DFT results

Task: estimate the HSE06 ΔSCF on r²SCAN+rVV10 geometries result for an F atom (bonded to Xe, and to Hf of the surface) of intact adsorbed XeF2 on bare (-111) surface of monoclinic HfO$_2$ (θ = 0.76 nm⁻²) (remark: not checked against measurements; at best metastable, as a reacted form is lower; less sure, as electrons probably drifted into a level that the hole pulls down).
Answer: chemical shift ΔE$_b$ of the fluorine 1s binding energy relative to fluorine bonded to xenon in XeF$_2$ vapour -0.27 eV